Computed values

Task: estimate the PET-OMat-S (machine-learned potential) result for Rb$_3$Bi (#194).
Answer: cell volume per atom 54.0 Å3/atom

Task: estimate the r²SCAN result for neutral nitrogen at an interstitial site in anatase IrO$_2$ (#141) (30-site supercell).
Answer: maximum host-atom displacement 1.017 Å

Task: estimate the PBE result for PtSeTe (#164).
Answer: cell volume per atom 23.4 Å3/atom

Q: What does PBE+D3(BJ) give for the (010) surface of InGa2Sb3 (Imm2) (13.5 Å film)?
A: The ionization potential (IP) is 4.47 eV.

As measured, bulk SiC (2H, P63mc) has a band gap of 3.2 eV.
Q: What does PBE give for 2H-SiC(10$\bar{1}$0) (#186) (hydrogen-terminated film, 5.4 Å thick)?
A: The calculated band gap is 3.44 eV.

Task: estimate the PBEsol result for P substituting for S in CoS2 (Pa-3) (1 in 16).
Answer: unit cell dimension a 5.387 Å, mean dopant-site bond length (CN = 4) 2.226 Å and per-atom volume change ΔV/V$_0$ -0.636 %

Task: estimate the PBE result for W substituting for Nb in KNbO3 (Pm) (under +2.25% of biaxial strain in the (001) plane, 1 in 6).
Answer: calculated width of the largest electronic gap close to E$_F$ 1.544 eV and calculated occupied-unoccupied gap 0.000 eV

Q: What does LDA give for ordered PbTe$_{0.25}$S$_{0.75}$ (#221) (remark: doubtful: the cell and its end members may not have kept one structure)?
A: The mixing energy relative to PbS and PbTe in the Fm$\bar{3}$m structure is 76.58 meV atom⁻¹.

Q: What does PBEsol give for Ti$_5$VC$_6$(010) (#12) (9.0 Å thick film)?
A: The calculated band gap is 0.00 eV.

Q: What does SevenNet-0 (machine-learned potential) give for MgSnGeSiN$_4$ (#1)?
A: The bulk modulus B$_0$ is 107 GPa.

Task: estimate the SevenNet-l3i5 (machine-learned potential) result for a neutral vacant oxygen site (site 2 of 4) in ordered Sn$_{0.5}$Si$_{0.5}$O$_2$ (#4) (pure-element reservoirs, 24-atom supercell).
Answer: formation energy E$_f$ 3.68 eV

Task: estimate the LAK result for 4H-Ag (#194) (remark: doubtful).
Answer: DOS within ~0.4 eV of E$_F$ 0.256 states/eV per atom

Task: estimate the r²SCAN result for a neutral vacant scandium site in Sc$_2$InGaN$_4$ (#166) (32-site supercell).
Answer: largest on-site spin moment 0.439 μB

Q: What does PBEsol give for ordered Ge$_{0.5}$Si$_{0.5}$O$_2$(010) (#65) (9.3 Å thick film)?
A: The ionization potential (IP) is 7.61 eV.

Q: What does WC give for KO$_3$Br(11$\bar{2}$0) (#160) (8.9 Å thick film) (remark: doubtful: it includes the strain energy of another functional's geometry)?
A: The surface formation energy is 0.14 J m⁻².

Task: estimate the PBEsol result for Cd$_3$ZnTe$_3$S (#160).
Answer: average electron effective mass 0.07 m_0

Q: What does r²SCAN give for wurtzite Si$_{0.5}$Ge$_{0.5}$(11$\bar{2}$0) (#186) (hydrogen-terminated film, 9.9 Å thick)?
A: The surface formation energy with respect to the bulk and H$_2$ molecules is 0.244 J m⁻².

Task: estimate the PBE result for a neutral vacant cobalt site in CoSn$_2$ (#140) (Sn-rich case, periodic cell with 24 atoms).
Answer: formation energy E$_f$ 0.31 eV

Q: What does r²SCAN give for WMoIn$_2$As$_2$(100) (#12) (9.3 Å thick film)?
A: The DOS within ~0.2 eV of E$_F$ is 0.695 states/eV per atom.

Task: estimate the PBE result for tin on the phosphorus site (site 1 of 2) in Ga$_2$AlN$_2$P (#8) (substitution level 1/6) (remark: doubtful).
Answer: net spin magnetisation per cell 0.416 μB and largest on-site spin moment 0.080 μB

Q: What does r²SCAN give for a neutral Sn vacancy (site 2 of 2) in PbSn3O8 (Cmmm) (24-atom cell)?
A: The net spin magnetisation per cell is 4 μB and the largest on-site spin moment is 0.589 μB.

Q: What does rVV10 give for a sheet of GeSb2Te4 (R3m) (1 layer) (remark: doubtful)?
A: The ionization potential (IP) is 4.74 eV.

Task: estimate the revTPSS result for ordered PbTe$_{0.5}$S$_{0.5}$ (#123) (remark: doubtful: so small a gap may close between the k-points).
Answer: calculated band gap 0.03 eV

Measurements on MgY (Pm-3m) find a = 3.8 Å (cubic, phase in as-cast multiphase Mg-Ca-Mn-Zr-Y alloy, XRD).
Task: estimate the r²SCAN result for B2 MgY.
Answer: unit cell dimension a 3.810 Å